Calculated properties

crystal  symmetry  case  theory  remark  result
β-phase Si3N4(0001) with 6.0 nm⁻² OH and 6.0 nm⁻² NH, with 6.0 nm⁻² OH exchanged for Br  -  reaction OH(surface) + HBr(g) → Br(surface) + H2O(g), 1.50 nm² cell  RPBE//r2SCAN+rVV10  not checked against measurements; the starting surface has a lower form  mean reaction energy between zero coverage and this coverage 0.37 eV; ΔEr averaged over the coverage interval starting at 4.0 nm⁻² and ending at this coverage 0.39 eV
GaAlSb2  #115  B on the Sb site, an ordered alloy, with the pure elements as reservoirs  r2SCAN+rVV10 with HSE06 band edges  not checked against measurements  defect formation energy E^f for a mid-gap Fermi level 2.17 eV; favoured charge state with the Fermi energy at the middle of the band gap -2 e
MoCl5 adsorbed on 4H-SiC(0001), with one H on each top Si atom  -  coverage 1.02 per nm², intact  r2SCAN+rVV10  the gap nearly closes, so it's sensitive to the cell and method  q_ads (Bader, net) -0.03 e; adsorbate-induced shift of the vacuum level -0.10 eV; absolute Hirshfeld spin moment of the adsorbate 1.00 μB
Na at an W site in a-WSi2  -  mean over sites  DFT-r2SCAN  not checked against measurements; a learned potential made the glass; some hops don't start from their lowest state; some hops differ from the host atom's; only 1 site gave a value; sites were chosen for an easy hop of the host's atom  binding energy to a neighboring W vacancy (positive = attractive) 0.62 eV; ΔQ relative to W self-diffusion (ΔEm − Eb, vacancy mechanism, Eb > 0 for attraction) -2.43 eV
gaseous NiO  -  name: nickel monoxide  binary-encounter-Bethe (BEB) theory on G0W0 levels//ωB97X-D3(BJ)  not checked against measurements  total ionization cross section at an incident electron energy of 70 eV 5.67 Å²; total ionization cross section at an incident electron energy of 100 eV 5.95 Å²; total ionization cross section at an incident electron energy of 200 eV 5.54 Å²; total ionization cross section at an incident electron energy of 500 eV 3.86 Å²; total ionization cross section at an incident electron energy of 1000 eV 2.53 Å²
Si–Br bond scission by HF2⁻(aq) in the Si(SiH3)3–Br cluster representing a halogen-etched Si surface  -  3 further explicit waters, etchant at 1 mol/L, associative path  DLPNO-CCSD(T)/CBS//B3LYP-D4 plus ωB97M-V/SMD solvation  this method missed its lab check; no saddle was found, so a constrained structure stands in for it  Gibbs free energy change at 25 °C from the separated reactants to transition state 1 (Si-F bond-forming step) 24.5 kJ/mol; ΔG of TS2 vs. separated reactants (Si–Br cleavage, 25 °C) -15.2 kJ/mol
W diffusion along the Σ11 (113)[1-10] symmetric tilt grain boundary in fcc Rh  -  -  DFT-PBEsol  the same calculation in r2SCAN missed its lab check  migration energy of the W–vacancy pair on Rh sites along [1-10] 1.15 eV; migration energy of the W–vacancy pair on Rh sites along [33-2] 2.20 eV
cobalt  #194  freestanding 1.19 nm thick membrane with (0001) surface orientation, made, 6 atomic layers, with 9.6 O atoms/nm² adsorbed in an ordered layer on the top face, 300 K, current along [1-100]  RPBE on rescaled PBEsol geometries  not checked against measurements; for the clean film: a lower magnetic state may have been missed  ballistic conductance relative to the clean film along the same crystal direction 0.850
monoclinic ZrO2  P21/c  Si on Zr's site next to interstitial O, charge +1, spin 1/2, about C1 symmetry, nucleus: O with 1 O at 1.32 Å, 1 Si at 1.85 Å and 1 Zr at 2.71 Å, part of the defect and with the most spin  DFT-HSE06  the sign means little, as η is near 1  electric quadrupole interaction constant eQV_zz/h of O-17 12.2 MHz; η 0.99
the gas-phase dissociation LaEt2(NH2) → LaEt2 + NH2  -  -  B2GP-PLYP-D3(BJ)//ωB97X-D3(BJ)  not checked against measurements  bond dissociation energy (BDE) at 0 K 4.06 eV
low-density a-InGaZnO4 (ρ = 5.24 g/cm³)  -  O atom (bonded to 1 Ga and 3 Zn; 3.16 Å from the defect) at an O vacancy with one H 2.4 Å away (charge -1; as H on metal; the missing O was bonded to 1 Ga and 2 Zn; the metals nearest to the vacant site are Zn at 1.5 Å, Ga at 1.6 Å, Zn at 1.6 Å, Zn at 3.5 Å and Ga at 3.6 Å)  LAK on r2SCAN geometries  such values missed their lab check; a learned potential made the glass; metals trap two of the electrons, and in HSE06 such forms are almost never as stable as charge +1  ¹⁷O NMR quadrupolar coupling parameter C_Q -1.89 MHz
carbon  #227  S substitutional adjacent to a H interstitial, charge -1, Cs symmetry, local vibrational mode: the 2nd highest of 3, a bend or wag of H across its bond to S  HSE06 at r2SCAN's lattice  -  harmonic frequency 2014 cm-1
SiH3SiH2* on Mo(110) with C5H5 preadsorbed at 2.3 nm⁻²  -  1.75 nm² cell  rev-vdW-DF2  an adsorbate has partly split; an adsorbed state may be short-lived  nearest-neighbour Si_ads–Mo_surf distance 2.50 Å; nearest-neighbour H_ads–Mo_surf distance 1.84 Å; longest silicon-hydrogen bond length in the adsorbate 1.72 Å; intramolecular Si–Si bond length of the adsorbed species 2.82 Å
TiO2(110) (rutile, clean surface)  -  surface Ti atom (bonded to 5 O, and to O of the adsorbate; 1.2 Å below the adsorbate-free surface's top heavy atom; one of 2 alike) beside reacted acetylacetone (enol) (split into C5H7O2 (on Ti) and H (on O)), coverage 0.87 per nm²  r2SCAN ΔSCF on r2SCAN+rVV10 geometries  its calibration, in a metal, may not carry over; other products may be lower; less sure, as electrons probably drifted into a level that the hole pulls down; less sure for a transition metal in a compound  binding energy Eb of the titanium 2p3/2 level with respect to the vacuum level of the surface without adsorbates (calibrated to one measured line) 463.93 eV
reaction Ir(C2H4)2(acac)* → Ir(CH3C(O)CHC(CH2)O)(C2H4)2* + H* on Ir(100)  -  acac: acetylacetonate  RPBE//rev-vdW-DF2  this method puts whole depositions too far uphill; a bond is so stretched that an adsorbate may be little more than its pieces  reaction energy with each species adsorbed separately -0.92 eV
bixbyite yttria  -  N on the O site adjacent to Si on the Y site, charge +3, spin 1/2, on the Y site with 6 O at a mean 2.28 Å, about C1 symmetry, nucleus: O with 3 Y at 2.17 to 2.19 Å, 2.99 Å from the atom with the most spin  DFT-HSE06  -  oxygen-17 hyperfine interaction tensor eigenvalue closest to zero -2.29 MHz; ¹⁷O A-tensor eigenvalue of intermediate magnitude -2.36 MHz; largest-magnitude principal value of the ¹⁷O hyperfine tensor -14.7 MHz; core-polarization contribution to the ¹⁷O isotropic hyperfine coupling constant 3.28 MHz